Calculations on 4L WS₂ (AbA/BcB/AbA/BcB) (sites lettered from the bottom, anions in capitals) with rev-vdW-DF2 (remark: not checked against measurements) yield a van der Waals gap between the facing atomic planes of layers 1 and 2 from the bottom of 3.051 Å, a van der Waals gap between the facing atomic planes of layers 2 and 3 from the bottom of 3.050 Å and a van der Waals gap between the facing atomic planes of layers 3 and 4 from the bottom of 3.052 Å.
Calculations on a 3-layer stack of WSi2N4 in AbBcBbA CaAbAaC AbBcBbA stacking (sites lettered from the bottom, anions in capitals) with LDA (remark: not checked against measurements) yield a van der Waals gap between the facing atomic planes of layers 1 and 2 from the bottom of 3.000 Å and a van der Waals gap between the facing atomic planes of layers 2 and 3 from the bottom of 3.000 Å.
With r²SCAN+rVV10, we obtain for a stack of MoSe2, WSe2 and WSe2 (bottom to top) in AbA BaB AbA stacking (sites lettered from the bottom, anions in capitals, strained to a common lattice) (remark: not checked against measurements) a van der Waals gap between the facing atomic planes of layers 1 and 2 from the bottom of 3.259 Å and a van der Waals gap between the facing atomic planes of layers 2 and 3 from the bottom of 3.265 Å.
Calculations on few-layer MoS₂ (N = 4) stacked as AbA–BaB–AcA–CaC (sites lettered from the bottom, anions in capitals) with r²SCAN+rVV10 yield a van der Waals gap between the facing atomic planes of layers 1 and 2 from the bottom of 3.117 Å, a van der Waals gap between the facing atomic planes of layers 2 and 3 from the bottom of 3.090 Å and a van der Waals gap between the facing atomic planes of layers 3 and 4 from the bottom of 3.116 Å.
Calculations on a 5-layer stack of WSe2 in AbA BcB CbC BcB AbA stacking (sites lettered from the bottom, anions in capitals) with r²SCAN+rVV10 yield a van der Waals gap between the facing atomic planes of layers 1 and 2 from the bottom of 3.280 Å, a van der Waals gap between the facing atomic planes of layers 2 and 3 from the bottom of 3.260 Å, a van der Waals gap between the facing atomic planes of layers 3 and 4 from the bottom of 3.260 Å and a van der Waals gap between the facing atomic planes of layers 4 and 5 from the bottom of 3.280 Å.
Calculations on a 4-layer stack of BN in Ab Bc Ca Bc stacking (sites lettered from the bottom, anions in capitals) with rev-vdW-DF2 (remark: not checked against measurements) yield a van der Waals gap between the facing atomic planes of layers 1 and 2 from the bottom of 3.273 Å, a van der Waals gap between the facing atomic planes of layers 2 and 3 from the bottom of 3.262 Å and a van der Waals gap between the facing atomic planes of layers 3 and 4 from the bottom of 3.273 Å.
Calculations on 3L MoSe₂ (AbA CaC AbA) (sites lettered from the bottom, anions in capitals) with rev-vdW-DF2 (remark: not checked against measurements) yield a van der Waals gap between the facing atomic planes of layers 1 and 2 from the bottom of 3.158 Å and a van der Waals gap between the facing atomic planes of layers 2 and 3 from the bottom of 3.158 Å.
With optB86b-vdW, we obtain for a 4-layer stack of InSe in AbbA BccB AbbA BccB stacking (sites lettered from the bottom, anions in capitals) (remark: not checked against measurements) a van der Waals gap between the facing atomic planes of layers 1 and 2 from the bottom of 3.012 Å, a van der Waals gap between the facing atomic planes of layers 2 and 3 from the bottom of 3.009 Å and a van der Waals gap between the facing atomic planes of layers 3 and 4 from the bottom of 3.013 Å.
Calculations on an 8-layer stack of H-MoTe2 in AbA BcB CaC AbA BcB CaC AbA BcB stacking (sites lettered from the bottom, anions in capitals) with r²SCAN+rVV10 yield a van der Waals gap between the facing atomic planes of layers 1 and 2 from the bottom of 3.572 Å, a van der Waals gap between the facing atomic planes of layers 2 and 3 from the bottom of 3.563 Å, a van der Waals gap between the facing atomic planes of layers 3 and 4 from the bottom of 3.560 Å, a van der Waals gap between the facing atomic planes of layers 4 and 5 from the bottom of 3.560 Å, a van der Waals gap between the facing atomic planes of layers 5 and 6 from the bottom of 3.561 Å and a van der Waals gap between the facing atomic planes of layers 6 and 7 from the bottom of 3.565 Å.
With optB86b-vdW, we obtain for a 3-layer stack of α-In2Se3 (fourfold side down) in AbBcA CbBaC AbBcA stacking (sites lettered from the bottom, anions in capitals) (remark: not checked against measurements; rough, as the gap is nearly or fully closed) a van der Waals gap between the facing atomic planes of layers 1 and 2 from the bottom of 2.964 Å and a van der Waals gap between the facing atomic planes of layers 2 and 3 from the bottom of 2.960 Å.
Calculations on a stack of MoS2, WS2 and WS2 (bottom to top) in AbA BaB AbA stacking (sites lettered from the bottom, anions in capitals, strained to a common lattice) with rev-vdW-DF2 (remark: not checked against measurements) yield a van der Waals gap between the facing atomic planes of layers 1 and 2 from the bottom of 3.052 Å and a van der Waals gap between the facing atomic planes of layers 2 and 3 from the bottom of 3.056 Å.
With LDA, we obtain for a stack of α-In2Se3-type In2S3 (fourfold side down), α-In2Se3-type In2S3 (fourfold side up) and α-In2Se3-type In2S3 (fourfold side up) (bottom to top) in AbBcA BaCcB CbAaC stacking (sites lettered from the bottom, anions in capitals) (remark: not checked against measurements; rough, as the gap is nearly or fully closed) a van der Waals gap between the facing atomic planes of layers 1 and 2 from the bottom of 2.742 Å and a van der Waals gap between the facing atomic planes of layers 2 and 3 from the bottom of 2.850 Å.
With rev-vdW-DF2, we obtain for a 3-layer stack of GaS in AbbA BccB CbbC stacking (sites lettered from the bottom, anions in capitals) (remark: not checked against measurements) a van der Waals gap between the facing atomic planes of layers 1 and 2 from the bottom of 3.121 Å and a van der Waals gap between the facing atomic planes of layers 2 and 3 from the bottom of 3.153 Å.
With optB86b-vdW, we obtain for a 5-layer stack of GaSe in AbbA CaaC AbbA CaaC AbbA stacking (sites lettered from the bottom, anions in capitals) (remark: not checked against measurements) a van der Waals gap between the facing atomic planes of layers 1 and 2 from the bottom of 3.219 Å, a van der Waals gap between the facing atomic planes of layers 2 and 3 from the bottom of 3.214 Å, a van der Waals gap between the facing atomic planes of layers 3 and 4 from the bottom of 3.214 Å and a van der Waals gap between the facing atomic planes of layers 4 and 5 from the bottom of 3.219 Å.